First-principles data

A surface Al atom (bonded to F and 3 O, and to C of the adsorbate; 1.5 Å below the adsorbate-free surface's top heavy atom) beside intact adsorbed GaMe3 on amorphous Al₂O₃ with 7.2 F atoms/nm² (coverage 0.90 per nm²) was studied in r²SCAN ΔSCF on r²SCAN+rVV10 geometries (remark: its lab check passed, but had no case like this; one small patch, and a learned potential made the glass; the surface is metastable, as it has a lower form; at best metastable, as a reacted form is lower; a bond of the surface opens), where its core-level Al 2p3/2 binding-energy shift (relative to the substrate's own line) equals 0.75 eV, its initial-state part of the Al 2p3/2 shift (relative to the substrate's own line) equals 0.80 eV and its final-state (screening) part of the Al 2p3/2 shift (relative to the substrate's own line) equals -0.05 eV.